Calculated properties

Formula, Space group, System, Theory, Remark, Result
NaCaCoH6, F-43m, "(110) surface, 9.8 Å film", HSEsol, -, electron affinity χ 2.26 eV
CdPtSi, Pnma, -, PET-OMAD-S (machine-learned potential), -, volume per atom 16.5 A^3/atom
TiPt2Zn2, C2/m, -, SevenNet-l3i5 (machine-learned potential), -, "Voigt–Reuss–Hill shear modulus 40.85 GPa; aggregate Young's modulus Y (VRH) 112.9 GPa; ν_VRH 0.382; isotropic aggregate VP 4.120 km s⁻¹; speed of sound (shear waves, polycrystal) 1.800 km s⁻¹; Debye temperature derived from elastic moduli 245.4 K"
Nb2PtAl3, P63/mmc, "(10-10) surface, 4.5 Å film", r²SCAN, -, work function φ 4.17 eV
BaAg₂In₂, "P4/nmm, no. 129", "(100) surface, 9.5-Å-thick slab", r²SCAN, "doubtful: the cells may differ in a second way, such as a distortion that only some of them made, so their differences needn't come from the stated change", surface energy γ 0.69 J m⁻²
Cs₃CoCl₅, "I4/mcm, no. 140", "Br_Cl (next to 1 Co), site fraction 1/20", N12, -, total magnetic moment per cell 12 Bohr magnetons; maximum local spin moment 2.377 Bohr magnetons
PuBr₃, "Cmcm, no. 63", "Cd_Pu, site fraction 1/6", rVV10+SOC, -, total magnetic moment per cell 22.56 Bohr magnetons; maximum local spin moment 4.623 Bohr magnetons; maximum magnitude of the site-projected orbital moment 2.983 Bohr magnetons
Mn₁₂Co₁₂WGe₁₁, "P6̄2m, no. 189", -, GGA-PBEsol, -, density of states within about 0.4 eV of the Fermi energy 0.841 states/eV per atom; spin polarization near the Fermi level -13.71 %; maximum local spin moment 2.527 Bohr magnetons
Ti₆Ir₇Al₁₆, "Fm3̄m, no. 225", -, HSE, -, E_form -0.89 eV per atom
ScAgSnS₄, "Imma, no. 74", -, HISS, -, calculated maximum bandgap in the neighbourhood of the Fermi energy 1.442 eV; calculated ε(lowest unoccupied) − ε(highest occupied) 1.442 eV
In₄P₂AsSb, "Cm, no. 8", "C_As (site 2 of 2), site fraction 1/6", GGA-PBEsol, -, calculated ε(lowest unoccupied) − ε(highest occupied) 0.000 eV
Fe₂Ni₉Cu, "P4/mmm, no. 123", "Hᵢ×, 48-atom supercell, elemental reference states", GGA-PBEsol, -, ΔEf -0.21 eV
Pb3CdSeTe3, Cm, -, GGA-PBEsol, -, Debye temperature derived from elastic moduli 167.3 K
LaZnAsN, "P6₃mc, no. 186", "(112̄0) surface, 10.0-Å-thick slab", GGA-PBEsol, -, surface energy γ 0.78 J m⁻²
Zr₅AlSn₂, "C2/c, no. 15", "Zrᵢ×, 32-atom supercell, elemental reference states", MS-B86bl, doubtful: it includes the strain energy of another functional's geometry, ΔEf 3.42 eV
A15 Ti₃Ir, "Pm3̄n, no. 223", "Zn_Ir, site fraction 1/8", r²SCAN, -, energy of substitution 1.83 eV
ZrS, "P4/nmm, no. 129", "(100) surface, 12.5-Å-thick slab", LDA, doubtful: it includes the strain energy of another functional's geometry, surface energy γ 1.59 J m⁻²
Sc7Te, Cmcm, "S substituting for Te, 1 in 4", SG4, doubtful: it includes the strain energy of another functional's geometry, energy of substitution -0.78 eV
SrRuGe₃, "I4mm, no. 107", "(100) surface, 6.6-Å-thick slab", GGA-PBEsol, -, calculated energy band gap 0.00 eV
CrRu₃Al₂, "Cmmm, no. 65", -, r²SCAN, -, cell parameter a 4.183 angstrom; b-axis length 12.56 angstrom; unit cell dimension c 5.995 angstrom; mass per unit volume 8.630 g/cc; mean nearest-neighbour distance 2.559 angstrom; mean nearest-neighbour (NN) distance of chromium for a coordination number of 8 2.561 angstrom
In₂AlN₂As, "Imm2, no. 44", "Fᵢ×, 30-atom supercell, elemental reference states", r2SCAN+SOC, doubtful: it includes the strain energy of another functional's geometry, ΔEf -2.61 eV
Sr₇H₁₂Br₂, "P6̄, no. 174", "V_Br× (15-fold site), 63-atom supercell, elemental reference states", MACE-MPA-0 (machine-learned potential), doubtful: a label or description may not fit the structure that was computed, ΔEf 3.96 eV
GeSi₁₂C₃, "Cm, no. 8", "N_C (site 1 of 3), site fraction 1/6", PET-OMAD-S (machine-learned potential), -, energy of substitution -1.04 eV
Ca₄Mg₃H₁₄, "P31m, no. 157", "Mg_Ca× (site 2 of 2), 63-atom supercell, elemental reference states", HSE, doubtful: it includes the strain energy of another functional's geometry, ΔEf 1.69 eV